Computed values

compound  case  method  result
gaseous PtF5  -  PBE0-D3(BJ)  shortest Pt-F distance (centre to ligand) 1.841 Å; longest Pt-F distance (centre to ligand) 1.855 Å; intrinsic atomic orbital charge on the central Pt 2.20 e; Bader charge on the central Pt 2.30 e
gaseous PtF6  name: platinum hexafluoride  ωB97X-D3(BJ)  shortest Pt-F distance (center to ligand) 1.824 Å; longest Pt-F distance (center to ligand) 1.853 Å; smallest F-Pt-F angle 90 degrees; largest F-Pt-F angle 180 degrees